According to SevenNet-0+D3(BJ) (machine-learned potential), Ta5NbO15 in P1 has a formation enthalpy of -2.8 eV atom⁻¹.